Computed values

[PBE0] SrBaLi2B6S12 in P1 (remark: doubtful: it includes the strain energy of another functional's geometry): alloy formation enthalpy from the Cc parent compounds LiBaB3S6 and LiSrB3S6 = 0.243 meV/atom